DFT results

Task: estimate the DFT (PBEsol) result for a two-dimensional (2D) nanosheet of ordered GaSe0.5S0.5 (remark: doubtful: it includes the strain energy of another functional's geometry).
Answer: mixing energy relative to isostructural GaSe and GaS sheets 2.875 meV per atom